We ran HISS on N3≡Ga• + OH near the polar-face SiO2/Al0.25Ga0.75N interface (site in Al0.25Ga0.75N, distance to interface 1 = 0.6 Å, Al0.25Ga0.75N(0001) metal face next to SiO2) (remark: one site in one model; shallow levels aren't counted; a lower structure may be missing; the passivant also bonds to other atoms) and found that its energetically favoured charge state with E_F at the top of the Al0.25Ga0.75N valence band is 2 e and its stable defect charge state at E_F = E_C of Al0.25Ga0.75N is 0.00 e.

When interstitial H near the interface of Al2O3 on Al0.25Ga0.75N(0001) (2.1 Å into the amorphous Al2O3 from interface 2, the N face, (000-1), of Al0.25Ga0.75N against Al2O3, bonded to 1 O at charge +1, bonded to 2 Al at charge -1) is calculated with TASK (remark: one site in one model; shallow levels aren't counted; its depth differs with its charge), the energetically favoured charge state with E_F at the top of the Al0.25Ga0.75N valence band is 1 e and the stable defect charge state at E_F = E_C of Al0.25Ga0.75N is -1 e.

When Ga-on-Si substitution near the Si3N4/polar Al0.25Ga0.75N interfaces (amorphous Si3N4 on Al0.25Ga0.75N(0001) (metal polarity), interface 1, 4.0 Å into the Si3N4, N coordination 4) is calculated with HISS (remark: one site in one model; shallow levels aren't counted; its rebonding leaves an atom further out short of a bond), the energetically favoured charge state with E_F at the top of the Al0.25Ga0.75N valence band is 1 e and the stable defect charge state at E_F = E_C of Al0.25Ga0.75N is -1 e.